Compound, Symmetry, Functional, ΔHf [eV/atom], experiment
Bi3Ca5O, I4/mcm, HSE06, -1.4, -
ZnRh4Si2, P4/mmm, r²SCAN, -0.8, -
PdWTi2, P4/mmm, r²SCAN, -0.4, -
rock salt magnesium monosulfide, Fm-3m, r2SCAN+rVV10, -1.7, formation enthalpy -346 kJ/mol (298.15 K)